crystal & symmetry & case & functional & conduction band minimum below the vacuum level [eV] \\
\hline
TaYN2O(010) & Pmc21 & 6.1 Å thin film & r2SCAN & 3.5 \\
CdPSe2S & C2/m & two-dimensional (2D) nanosheet, thickness 1 layer & TM & 4.0 \\